First-principles data

MgSnSTe [P4/mmm] was studied in MACE-MPA-0 (machine-learned potential), where its E_f equals -0.62 eV per atom.
Within GGA-PBE, ordered Sc0.75In0.25N [P-43m] is found to have a cell volume per atom of 15.0 Å³ per atom.
ordered GaP0.2As0.8 [Cm] was studied in GGA-PBEsol, where its cell volume per atom equals 22.1 Å³ per atom.
Within PBE+D3(BJ), ordered Hf0.5Zr0.5Cl4 [P2] (+2% biaxial strain in the (100) plane) is found to have a cell volume per atom of 28.1 Å³ per atom.
Within GGA-PBE, mercury zinc sulfide (HgZn5S6) [P3m1] is found to have a direction-averaged hole mass m_h (harmonic mean) of 0.521 m_e.
aluminum tantalate [Pc] was studied in GGA-PBEsol, where its E_f equals -2.97 eV per atom.
Ga3N2P [P6_3mc] was studied in GGA-PBEsol, where its electronic density of states near the Fermi level (within about 0.4 eV) equals 0.067 states/eV per atom.
PdTeSe [P3m1] (+2% biaxial strain in the (11-20) plane) was studied in PBE+D3(BJ), where its out-of-plane strain ε_⊥ for the (11-20) orientation equals -2.093 %.
barium calcium vanadium oxide (BaCaV2O6) [P-6m2] was studied in DFT-LDA (remark: doubtful: it includes the strain energy of another functional's geometry), where its E_f equals -3.03 eV per atom.
Within GGA-PBE, sodium niobate [R3m] (+3.6% biaxial strain in the (11-20) plane) is found to have a lattice parameter c of 7.223 Å, a theoretical density of 4.068 g/cm³, a mean NN distance of 2.003 Å, a shortest Na–neighbor distance in the first coordination shell of 2.502 Å, a distance from Na to its farthest first-shell neighbor of 2.584 Å and an out-of-plane strain ε_⊥ for the (11-20) orientation of -2.429 %. When unstrained NaNbO3 (lueshite, Pbcm) is measured, the density is 4.44 g/cm³.
Ta3Al5 intermetallic [Pmmm] (+2% biaxial strain in the (001) plane) was studied in LAK, where its electronic density of states near the Fermi level (within about 0.2 eV) equals 0.469 states/eV per atom.
Within GGA-PBE, Y4Sb2Te3 [P-43m] (at 2 GPa) is found to have a cell volume per atom of 38.0 Å³ per atom.